Simulation summary

r2SCAN meta-GGA run on Th2Al (I4/mcm) finished: volume-normalised absorption cross-section of a small spherical particle in water over 400–700 nm = 10 μm²/μm³, volume-normalised absorption cross-section of a small spherical particle in water over 700–1350 nm = 2.5 μm²/μm³